Simulation summary

| formula | symmetry | case | functional | remark | result | experiment |
|---|---|---|---|---|---|---|
| chalcopyrite beryllium silicon nitride (110) surface | #122 | film thickness 10.1 Å | RPBE | - | valence band maximum below the vacuum level 6.0 eV | - |
| rocksalt tantalum carbide (110) surface | #225 | film thickness 6.3 Å | r2SCAN+rVV10 | doubtful: it includes the strain energy of another functional's geometry | γ_surf 3.8 J/m^2 | TaC (phase not stated): mean surface energy 1.29 J/m² (1373 K) |